Simulation summary

* intermetallic Zr₅Tc₄ [#217]: r2SCAN meta-GGA weighted surface energy of the Wulff shape 2.27 J/m2, equilibrium crystal shape (ECS) flatness 1, elongation of the Wulff polyhedron 1, sphericity of the Wulff shape 0.98, ΔEf (5 nm particle) -0.049 eV/atom
* potassium indium telluride (KInTe₂) [#140]: r²SCAN+rVV10 weighted surface energy of the Wulff shape 0.36 J/m2, area fraction of the dominant facet family in the Wulff shape 40 %, equilibrium crystal shape (ECS) flatness 1, elongation of the Wulff polyhedron 1.74, sphericity of the Wulff shape 0.92, ΔEf (5 nm particle) -0.784 eV/atom
* nickel silver tin selenide (Ni₁₇AgSn₄Se₄) [#99]: r2SCAN meta-GGA weighted surface energy of the Wulff shape 0.81 J/m2, area fraction of the dominant facet family in the Wulff shape 59 %, equilibrium crystal shape (ECS) flatness 2.87, elongation of the Wulff polyhedron 1, sphericity of the Wulff shape 0.76, ΔEf (5 nm particle) -0.061 eV/atom
* hafnium tantalum carbide (Hf₃TaC₄) [#221]: r2SCAN meta-GGA weighted surface energy of the Wulff shape 1.79 J/m2, area fraction of the dominant facet family in the Wulff shape 100 %, equilibrium crystal shape (ECS) flatness 1, elongation of the Wulff polyhedron 1, sphericity of the Wulff shape 0.81, ΔEf (5 nm particle) -0.805 eV/atom
* As1 P3 Rh7 [#139]: r2SCAN meta-GGA weighted surface energy of the Wulff shape 0.66 J/m2, area fraction of the dominant facet family in the Wulff shape 74 %, equilibrium crystal shape (ECS) flatness 5.65, elongation of the Wulff polyhedron 1, sphericity of the Wulff shape 0.59, ΔEf (5 nm particle) -0.624 eV/atom
* intermetallic ZrCo₃ [#63]: r2SCAN meta-GGA weighted surface energy of the Wulff shape 2.11 J/m2, area fraction of the dominant facet family in the Wulff shape 29 %, equilibrium crystal shape (ECS) flatness 1.08, elongation of the Wulff polyhedron 1.04, sphericity of the Wulff shape 0.96, ΔEf (5 nm particle) 0.128 eV/atom
* Al4 Rb1 Sb3 Te2 [#115]: r²SCAN+rVV10 weighted surface energy of the Wulff shape 0.56 J/m2, area fraction of the dominant facet family in the Wulff shape 39 %, equilibrium crystal shape (ECS) flatness 1.76, elongation of the Wulff polyhedron 1, sphericity of the Wulff shape 0.89, ΔEf (5 nm particle) -0.357 eV/atom
* intermetallic K₃Rh₉In₃Sn₈ [#187]: r²SCAN+rVV10 weighted surface energy of the Wulff shape 0.36 J/m2, area fraction of the dominant facet family in the Wulff shape 77 %, equilibrium crystal shape (ECS) flatness 6.1, elongation of the Wulff polyhedron 1, sphericity of the Wulff shape 0.56, ΔEf (5 nm particle) -0.290 eV/atom
* hafnium silicide (Hf₁₈Si₁₉) [#115]: DFT-LDA weighted surface energy of the Wulff shape 1.69 J/m2, area fraction of the dominant facet family in the Wulff shape 40 %, equilibrium crystal shape (ECS) flatness 1.41, elongation of the Wulff polyhedron 1, sphericity of the Wulff shape 0.84, ΔEf (5 nm particle) -0.597 eV/atom
* strontium niobium oxide (Sr₂Nb₂O₇) [#36]: r2SCAN meta-GGA weighted surface energy of the Wulff shape 0.78 J/m2, equilibrium crystal shape (ECS) flatness 1.8
* Cr2SnF8 [P-1]: r2SCAN meta-GGA weighted surface energy of the Wulff shape 0.44 J/m2, area fraction of the dominant facet family in the Wulff shape 53 %, equilibrium crystal shape (ECS) flatness 2.12, elongation of the Wulff polyhedron 1.18, ΔEf (5 nm particle) -2.850 eV/atom
* As2 C6 Sn2 Ta2 Ti7 [#10]: r2SCAN meta-GGA weighted surface energy of the Wulff shape 0.53 J/m2, area fraction of the dominant facet family in the Wulff shape 79 %, equilibrium crystal shape (ECS) flatness 6.83, elongation of the Wulff polyhedron 1.04, sphericity of the Wulff shape 0.52, ΔEf (5 nm particle) -0.724 eV/atom
* Ca2 Li1 S3 Se1 Y1 [#62]: r2SCAN meta-GGA weighted surface energy of the Wulff shape 0.49 J/m2, area fraction of the dominant facet family in the Wulff shape 67 %, equilibrium crystal shape (ECS) flatness 1, elongation of the Wulff polyhedron 1.04, sphericity of the Wulff shape 0.81, ΔEf (5 nm particle) -2.133 eV/atom
* vanadium oxide (V₂O₅) [#176]: r²SCAN+D4 weighted surface energy of the Wulff shape 0.24 J/m2, area fraction of the dominant facet family in the Wulff shape 82 %, equilibrium crystal shape (ECS) flatness 1, elongation of the Wulff polyhedron 3.1, sphericity of the Wulff shape 0.79, ΔEf (5 nm particle) -2.438 eV/atom
* N2 O4 Sc5 [#164]: r2SCAN meta-GGA weighted surface energy of the Wulff shape 0.55 J/m2, area fraction of the dominant facet family in the Wulff shape 71 %, equilibrium crystal shape (ECS) flatness 5.34, elongation of the Wulff polyhedron 1, sphericity of the Wulff shape 0.58, ΔEf (5 nm particle) -3.008 eV/atom
* magnesium mercury zinc telluride (Mg₂HgZnTe₄) [#121], face: (0 0 1): r²SCAN+rVV10 weighted surface energy of the Wulff shape 0.39 J/m2, area fraction of the dominant facet family in the Wulff shape 50 %, equilibrium crystal shape (ECS) flatness 1.17, elongation of the Wulff polyhedron 1, sphericity of the Wulff shape 0.91, ΔEf (5 nm particle) -0.570 eV/atom